Computed values

Compound & Symmetry & System & Functional & Remark & Result \\
\hline
TiNbMoP$_3$ & R3 & - & HSE06 & without LO-TO splitting & top optical phonon 406 cm⁻¹ \\
Rb$_2$K$_3$LiO$_2$Te & Pmm2 & - & r2SCAN & without LO-TO splitting & top optical phonon 797 cm⁻¹ \\
V$_2$CuC & R$\bar{3}$m & - & HSE06 & doubtful: it includes the strain energy of another functional's geometry & energy of formation -0.30 eV per atom \\
Mg$_3$CuAl$_3$Ge$_2$ & P$\bar{6}$2m & - & PET-MAD-S 1.6 (machine-learned potential) & - & elastic constant C44 33.75 GPa; Poisson's ratio (Hill average) 0.283; longitudinal speed of sound in a polycrystal 5.436 km/s; transverse speed of sound in a polycrystal 2.988 km/s; elastic Debye temperature 383.8 K \\
La$_3$NiAg$_2$ & P4/mmm & lattice fixed to that of Y$_3$NiAg$_2$ & MACE-MPA-0 (machine-learned potential) & without LO-TO splitting & top optical phonon 131 cm⁻¹ \\
Ti$_4$NiAl & I422 & - & HSE06 & - & calculated band gap 0.00 eV \\
Ni$_2$SeO & Fmmm & - & r2SCAN & - & volume 13.8 Å³ per atom \\
TiPtS$_2$Se$_2$ & Cm & - & PET-MAD-S 1.6+D3(BJ) (machine-learned potential) & - & energy of formation -0.91 eV per atom \\